DFT results

Cu2HgBr3I (No. 8), neutral Vac_Br defect (site 1 of 2), vs. pure elements, 35 atoms/cell | PBEsol | ΔE_f: 1.73 eV
HfZr3S7Se (No. 156), neutral Se_S defect (site 3 of 7), vs. pure elements, 36 atoms/cell | r2SCAN+D3(BJ) | ΔE_f: 0.48 eV
V2TaNb2C5 (C2/m), neutral H interstitial, 30-atom cell, from the pure elements | PBEsol | ΔE_f: 1.34 eV
La2ZnO2 (I4/mmm), neutral O vacancy, 25-atom cell, from the pure elements | PBEsol | ΔE_f: 5.78 eV
Pb5SnSSe5 (No. 1), neutral S_Se defect (site 3 of 5), vs. pure elements, 36 atoms/cell | optB88-vdW (remark: doubtful: it includes the strain energy of another functional's geometry) | ΔE_f: -0.19 eV
Cs2CuAuI6 (No. 139), neutral Cs_i defect, vs. pure elements, 30 atoms/cell | AM05 (remark: doubtful: it includes the strain energy of another functional's geometry) | ΔE_f: -1.92 eV
PdAg3 (No. 194), neutral Vac_Pd defect, 24-atom cell, Pd-rich growth conditions | HSE06 (remark: doubtful: it includes the strain energy of another functional's geometry) | ΔE_f: 1.13 eV
Ta2W3S5Se5 (No. 8), neutral W_i defect, vs. pure elements, 30 atoms/cell | rVV10 | ΔE_f: 1.87 eV
Ti3Mo2Ni (No. 123), neutral Vac_Mo defect, vs. pure elements, 24 atoms/cell | LDA (remark: doubtful: it includes the strain energy of another functional's geometry) | ΔE_f: 2.22 eV
MgRh4Zn2In (No. 123), neutral In_Zn defect (site 2 of 2), vs. pure elements, 32 atoms/cell | r2SCAN+D3(BJ)-ATM | ΔE_f: -0.38 eV
Ti2CuAl3 (No. 156), neutral Al_Ti defect (next to 3 Al, 3 Cu and 6 Ti), vs. pure elements, 24 atoms/cell | PBEsol | ΔE_f: -0.40 eV
KCdBiCl6 (No. 149), neutral Vac_Cl defect, vs. pure elements, 27 atoms/cell | r2SCAN | ΔE_f: 3.04 eV